{"compound": "Co2La2Si", "space_group": "#166", "system": "neutral La self-interstitial, 35 atoms per supercell, pure elements as reference", "method": "r2SCAN meta-GGA", "defect formation energy [eV]": 1.0}
{"compound": "InAuMg2", "space_group": "#123", "system": "neutral missing Mg atom, 32 atoms per supercell, pure elements as reference", "method": "HSE06 hybrid DFT", "remark": "doubtful: it includes the strain energy of another functional's geometry", "defect formation energy [eV]": 1.1}